DFT results

* amorphous In-Ga-Zn oxide (In:Ga:Zn = 3:2:1), O atom (bonded to 2 In and 1 Ga; 3.01 Å from the defect) at interstitial H (charge +1; as a hydroxyl; nearest metals Ga at 2.4 Å, In at 2.5 Å, In at 2.8 Å, In at 2.9 Å and In at 3.0 Å): HSE06 on r2SCAN geometries (remark: such values missed their lab check; a learned potential made the glass) quadrupole coupling C_Q of ¹⁷O 4.84 MHz
* amorphous In-Zn mixed oxide with a molar In-to-Zn ratio of 1:2, O atom (bonded to 3 In and 1 Zn at 1.99 to 2.32 Å), non-defective cell, melt-quench realization 5: r2SCAN with semicore states (remark: such values missed their lab check; a learned potential made the glass; the sign means little, as η is near 1) quadrupole coupling C_Q of ¹⁷O -3.71 MHz
* alpha-quartz SiO2 (P3221), V_{O}–H_{i} center, net magnetization 1 μB (q = 0), 0 μB (q = -1), metastable geometry for q = 0: HISS (remark: one charge is never the lowest (negative U); one vibration describes it poorly; such values missed their lab check) Huang Rhys factor (charge 0, from the geometry of charge -1) 72, effective phonon energy (charge 0, along the 0/-1 configuration coordinate) 30 meV, Huang Rhys factor (charge -1, from the geometry of charge 0) 68, effective phonon energy (charge -1, along the 0/-1 configuration coordinate) 38 meV, emission width at 0 K (hole capture at charge -1) 0.55 eV
* Ir(111) + 1/4 ML O (fcc hollows, 2×2), band of the bend of CH bonded to two C and Ru (mixed with the C-C stretch of CH bonded to two C and Ru; C-C stretch of CH2 bonded to two C; the highest in wavenumber of 6 such; one mode per cell) at the reacting site after the step Ru(EtCp)2 → C14H17Ru* + H* (Ru(EtCp)2 dissociates at a C-H bond of an ethyl's CH3), 1.0 nm² surface cell: r2SCAN+rVV10 (remark: not checked against measurements; the product may have lower forms) infrared intensity (per cell, field normal to the surface) 0.5 km/mol
* hydroxylated h-La2O3(0001) with 10.0 OH nm⁻², Hf atom (in C7H12HfNO; bonded to O, N and 5 C, and to 3 O of the surface) of the adsorbed product of the step O-Hf(C5H5)(NMe2)2* + H2O → O-Hf(C5H5)(NMe2)(OH)* + HNMe2 (earlier: HfCp(NMe2)3 binds at O-H and loses NMe2 as HNMe2), adsorbed at a surface density of 0.83 × 10¹⁴ per cm²: PBEsol ΔSCF on r2SCAN+rVV10 geometries (remark: its lab check passed, but had no case like this; one of several forms of this termination; the surface is metastable, as it has a lower form; its calibration, in a metal, may not carry over; the product may have lower forms; a little less sure, as it converged slowly; less sure for a transition metal in a compound) core-level Hf 4f7/2 binding energy (from the vacuum level of the adsorbate-free surface, calibrated to one measured line) 19.42 eV
* 2H-AlN, Ir_{Al}, charge +1, spin 1/2, about C1 symmetry, nucleus: Al with 4 N at 1.87 to 1.88 Å, 3.25 Å from the atom with the most spin: PBEsol on HSE06 geometries (remark: the sign means little, as η is near 1) quadrupole coupling eQVzz/h of ²⁷Al 2.26 MHz
* bixbyite-type In2O3(111) with 10.1 HCl per nm² adsorbed on the clean surface, 1.78 nm² supercell: r2SCAN+rVV10 (remark: a rebuilt layer, which a real surface needn't reach) mean Bader charge before the modification (lifted surface O bonded to 1 H of the added atoms) -1.28 e, mean Bader charge after the modification (lifted surface O bonded to 1 H of the added atoms) -1.27 e, mean length of the intact back bonds to In before the modification (lifted surface O bonded to 1 H of the added atoms) 2.222 Å, mean length of the intact back bonds to In after the modification (lifted surface O bonded to 1 H of the added atoms) 2.116 Å
* O vacancy with added 2 H near the interface of amorphous Al2O3 on ZnO(11-20), depth in ZnO = 0.5 Å, relative to interface 1: HSE06 (remark: one site in one model; a metastable level; this method missed its lab check) transition level above valence band of ZnO (+1/0) 0.99 eV
* MFM capacitor at V = 0 (film: Pca21 HfO2 (001), both electrodes: Mo (110)), 8 cation planes thick, bcc Mo strained to fit the film, abrupt single-domain model, polarization counted from cubic fluorite, with 1/2 O added for each outermost cation at its top interface, polarized away from the top interface: PBEsol with a finer k-mesh on r2SCAN+rVV10 geometries (remark: not checked against measurements; includes any change in the interface's reconstruction) energy change from the stoichiometric interface (relative to O2 at 0 K, uncorrected) -4.06 eV per O added
* an O vacancy with added N near the interface of amorphous Al2O3 on amorphous InGaZn4O7, 2.2 Å into the amorphous InGaZn4O7 from interface 1: HSE06 (remark: one site in one model; a lower structure may be missing; the defect moves or rebonds away from this site; includes a wider rearrangement of the stack; not checked against measurements) binding energy (positive if bound) relative to a free N atom (Fermi level at the VBM of amorphous InGaZn4O7) 7.16 eV, binding energy (positive if bound) relative to a free N atom (Fermi level at mid-gap of amorphous InGaZn4O7) 3.54 eV
* HfZrO4 (Pc), C on O's site next to N on O's site, polar orthorhombic phase, Hf and Zr in alternate (001) planes, charge 0, spin 1/2, on the O site with 2 Hf and 2 Zr at a mean 2.19 Å and the O site with 2 Hf and 2 Zr at a mean 2.19 Å, about C1 symmetry, nucleus: Hf with 6 O at 2.03 to 2.39 Å and 1 C at 2.60 Å, 2.6 Å from the atom with the most spin: DD-PBE0 on HSE06 geometries (remark: the isotropic part lacks core polarization) isotropic ¹⁷⁷Hf hyperfine coupling a 33.1 MHz, axial ¹⁷⁷Hf hyperfine coupling b (A∥ = a + 2b) 6.20 MHz
* amorphous mixed oxide of indium, gallium and zinc in the atomic proportions 1:1:2, O atom (bonded to 2 In and 1 Ga at 1.86 to 2.09 Å), non-defective cell, melt-quench realization 8: LAK on r2SCAN geometries (remark: such values missed their lab check; a learned potential made the glass) quadrupole coupling C_Q of ¹⁷O 5.19 MHz
* amorphous Ga-Zn oxide (Ga:Zn = 5:1), O atom (bonded to 2 Ga and 1 Zn at 1.79 to 1.97 Å) (the higher in coupling of 2 such), defect-free, quenched sample 3: r2SCAN with semicore states (remark: such values missed their lab check; a learned potential made the glass) quadrupole coupling C_Q of ¹⁷O 5.63 MHz
* amorphous In-Ga-Zn oxide (In:Ga:Zn = 1:4:1), Ga atom (bonded to 4 O; 3.96 Å from the defect) at an O vacancy (charge 0; the missing O was bonded to 3 Ga; nearest metals Ga at 1.5 Å, Ga at 1.6 Å, Ga at 2.6 Å, Ga at 3.5 Å and Zn at 3.5 Å): r²SCAN (remark: such values missed their lab check; a learned potential made the glass; the sign means little, as η is near 1) quadrupole coupling C_Q of ⁷¹Ga -6.7 MHz, field-gradient asymmetry η 0.94
* amorphous In-Zn oxide (In:Zn = 2:1), H atom (of a hydroxyl; nearest O at 1.000 and 2.70 Å; its O has Zn at 2.03 Å (which has 4 O), In at 2.17 Å (6 O), In at 2.40 Å (6 O); H at 1.49 Å) at two interstitial H from a split H2 (charge 0; as one H on metal and a hydroxyl; the metals nearest to either H are Zn at 1.6 Å, Zn at 2.4 Å, In at 2.5 Å, Zn at 2.6 Å and In at 2.7 Å): LAK on r2SCAN geometries (remark: such values missed their lab check, which had only other elements; a learned potential made the glass) quadrupole coupling C_Q of ²H 0.199 MHz, field-gradient asymmetry η 0.04
* amorphous In-Ga mixed oxide with a molar In-to-Ga ratio of 2:1, In atom (bonded to 5 O; 3.81 Å from the defect) at interstitial H (charge +1; as a hydroxyl; nearest metals In at 2.6 Å, Ga at 2.6 Å, In at 2.7 Å, In at 2.8 Å and In at 3.5 Å): LAK on r2SCAN geometries (remark: such values missed their lab check, which had only other elements; a learned potential made the glass) quadrupole coupling C_Q of ¹¹⁵In -330 MHz
* polar orthorhombic (Pca21) ZrO2 with Er on 6.25% of the cation sites and compensating vacancies on 1.56% of the O sites, (001) film at -2% biaxial strain, one quasi-random Zr30Er2O63 cell, uniform polarization reversal with oxygen crossing the cation planes, through Pbcm: HSE06 on r2SCAN+rVV10 geometries (remark: not checked against measurements) switching barrier 149.2 meV per formula unit
* amorphous Si3N4 with NH2 and NH (rearranged configuration), one impact of a neutral 25 eV H atom, 0° off-normal, 0 K slab, initial line of flight 1.12 Å from N (z = 4.2 Å) and 0.41 Å from Si (z = 5.2 Å), depth z positive into the slab from the outermost host atom: r2SCAN molecular dynamics (remark: one trajectory, not a mean; a learned potential made the glass) gain in potential energy (at 5.6 fs) 0.13 eV, gain in potential energy (at 6.5 fs) 0.93 eV, gain in potential energy (at 8.5 fs) 18.14 eV, gain in potential energy (at 13.1 fs) 3.09 eV, gain in potential energy (at 20 fs) 3.59 eV, gain in potential energy (at 26.2 fs) 7.40 eV
* Ni(111) whose terrace holds 1.2 I atoms per nm², etch step *Ni + *I → NiI(g) (the Ni is an adatom, and takes I from the terrace), 0.83 nm² supercell: transition-state theory on r2SCAN+rVV10 (remark: not checked against measurements; the products lie above the transition state) log10 of the rate constant of crossing the barrier in s⁻¹ (25 °C) 10.6, log10 of the rate constant of crossing the barrier in s⁻¹ (250 °C) 11.4, log10 of the rate constant of crossing the barrier in s⁻¹ (600 °C) 11.9
* fully H-covered Si(111) surface (one terminal H per first-layer Si), band of the Hf-N stretch of N bonded to two C and Hf (mixed with the rock of CH3 bonded to C; 2 modes per cell) at the reacting site after the step Si-H* + Hf(NEtMe)4 → Si-Hf(NEtMe)3* + HNEtMe, 1.2 nm² surface cell: r2SCAN+rVV10 (remark: the product may have lower forms) mean length of the stretching bonds 2.011 Å, Cartesian force constant between the bond's two atoms (along the bond) 19.7 eV/Å², share of the named motion in the band 33 %
* B1 MgO, F_{O}–Ti_{Mg} center, charge +1, spin 1, about C4v symmetry, nucleus: F with 5 Mg at 2.10 to 2.22 Å and 1 Ti at 2.24 Å, part of the defect, 2.24 Å from the atom with the most spin: PBEsol on HSE06 geometries (remark: in a test radical the isotropic part was over 25% off the all-electron value) isotropic ¹⁹F hyperfine coupling a -1.25 MHz, axial ¹⁹F hyperfine coupling b (A∥ = a + 2b) -12.2 MHz
* monoclinic ZrO2, C_{O}, 3-fold Zr-coordinated O site, mean distance 2.09 Å, total magnetic moment 2 μB for q = +2 and 1 μB for q = +1, metastable configuration for q = +1: r²SCAN (remark: one charge is never the lowest (negative U); the spin is unsure; such energies were too low in their lab check) vertical emission energy if radiative (electron capture at charge +2) 0.92 eV, vertical photoionization energy (electron release from charge +1) 2.86 eV
* amorphous mixed oxide of indium, gallium and zinc in the atomic proportions 1:1:4, Zn atom (with a share of the trapped electrons; neighbours O at 1.99, 1.99 and 2.10 Å; nearest metal In at 2.63 Å; 2.35 Å from the defect) at interstitial H (charge -1; as a hydroxyl; nearest metals Zn at 2.3 Å, Zn at 2.7 Å, Zn at 2.7 Å, Ga at 2.8 Å and In at 2.8 Å): HSE06 on r2SCAN geometries (remark: such values missed their lab check; a learned potential made the glass; metals trap two of the electrons, and in HSE06 such forms are almost never as stable as charge +1; includes a lasting rearrangement of the glass) quadrupole coupling C_Q of ⁶⁷Zn 19.2 MHz, field-gradient asymmetry η 0.43
* Al3InAs4 (P-43m), La_{Al}, alloy with an ordered atomic arrangement: HSE06 only stable charge 0.00 e
* amorphous mixed oxide of indium, gallium and zinc in the atomic proportions 1:2:1, O atom (bonded to 2 Ga; 3.14 Å from the defect) at an O vacancy (charge 0; the missing O was bonded to 1 In and 2 Zn; nearest metals Zn at 1.6 Å, In at 1.6 Å, Zn at 1.9 Å, Ga at 3.4 Å and Ga at 3.6 Å): r²SCAN (remark: not checked against measurements; a learned potential made the glass; with the core hole its sign may differ) initial-state O 1s binding-energy shift (relative to its element's mean in the defect-free film) 0.12 eV, initial-state O 1s binding-energy shift (relative to the same atom without the defect) -0.10 eV
* Ruddlesden-Popper Sr4Ti3O10 with 1 La_Sr + 1 Na_Sr in a supercell of 2 formula units, lowest-energy arrangement among those sampled, no residual stress, space group P1, a ≤ b on the ideal RP lattice, single domain, 0 K, constant-strain conditions: r2SCAN+rVV10 with PBEsol's Born charges and ε∞ (remark: this method missed its lab check; the Ruddlesden-Popper cell can't hold tilts that may lower it; the cell is polar, so this may be a frozen ferroelectric's response) permittivity between fields of ±1 MV/cm (along b) 123, polarization induced by 1 MV/cm (along b, in the stiffer sense) 10.23 μC/cm², energy density stored at 1 MV/cm (along b, in the stiffer sense) 4.66 J/cm³
* m-HfO2, S_{O}–Ta_{Hf} center, defect charge +1, O site with CN = 3, host d(O–Hf) = 2.04–2.14 Å: r²SCAN Bader charge of O (one atom 4.9 Å from the defect's centre) -1.34 e
* Si4O5N2 on Si(001), N dangling bond (backed by two Si) with added F (charge 0; 3.7 Å into the amorphous Si4O5N2 from the interface; nearest its centre are F at 0.7 Å, N at 0.7 Å and Si at 2.1 Å) in a stack: PBEsol on HSE06 geometries (remark: atoms' shifts narrowly missed their lab check; one small model of the interface) initial-state O 1s binding-energy shift caused by the defect (one atom 3.6 Å from the defect's centre) -0.02 eV, initial-state O 1s binding-energy shift caused by the defect (one atom 3.8 Å from the defect's centre, the lower in value of 2 sorts there) -0.09 eV, initial-state O 1s binding-energy shift caused by the defect (one atom 3.8 Å from the defect's centre, the higher in value of 2 sorts there) 0.01 eV, initial-state O 1s binding-energy shift caused by the defect (one atom 3.9 Å from the defect's centre) -0.02 eV, initial-state Si 2p binding-energy shift caused by the defect (one atom 4.0 Å from the defect's centre) 0.09 eV, initial-state O 1s binding-energy shift caused by the defect (one atom 4.0 Å from the defect's centre) 0.07 eV
* amorphous In-Ga mixed oxide with a molar In-to-Ga ratio of 1:5, O atom (bonded to 1 In and 3 Ga; to 3 Ga without the defect; 2.57 Å from the defect) at interstitial H (charge -1; as H on metal; nearest metals Ga at 1.7 Å, Ga at 1.8 Å, Ga at 2.7 Å, Ga at 3.2 Å and Ga at 3.2 Å): LAK on r2SCAN geometries (remark: such values missed their lab check; a learned potential made the glass; usually not the lowest form at this charge) quadrupole coupling C_Q of ¹⁷O 1.72 MHz
* BN (F-43m), C_{N}–V_{N} center, net charge +1, electron spin 1/2, roughly Cs local symmetry: HSE06 net spin on all the B atoms 0.81 electrons, net spin on all the C atoms 0.03 electrons, net spin on all the N atoms 0.16 electrons
* BiSbTe3 (P2/m), W_{i}, ordered alloy, elemental reference states for all atomic chemical potentials: rev-vdW-DF2 with HSE06 band edges (remark: an unsure finite-size correction; a lower state may be missing; not checked against measurements) formation energy with Fermi level in mid gap 2.99 eV, most stable charge with Fermi level in mid gap 0.00 e
* aqueous Ge(OH)3-OGe(OH)3 + F⁻ reaction (Ge–O cleavage, GeO2 cluster model), 4 added explicit waters, c(etchant) = 1 mol/L, along the associative path: ωB97M-V/SMD//B3LYP-D4 (remark: this method missed its lab check) gas-phase electronic part of the Gibbs energy barrier at 25 °C 95.4 kJ/mol, continuum solvation part of the Gibbs energy barrier at 25 °C -27.3 kJ/mol, zero-point part of the Gibbs energy barrier at 25 °C -11.8 kJ/mol, thermal enthalpy part of the Gibbs energy barrier at 25 °C -3.2 kJ/mol, entropic (-TΔS) part of the Gibbs energy barrier at 25 °C 7.3 kJ/mol